Simulation summary

r²SCAN predicts that defect chalcopyrite CdIn₂Te₄ (under uniaxial strain of +1.6% in the [001] direction) has a mean electron effective mass of 0.13 electron masses. In the lab, unstrained CdIn2Te4 (I-4) shows an electron mass of 0.15 m_e (approximate, nearly independent of composition across the CdIn2Se4-CdIn2Te4 alloys, thermoelectric power).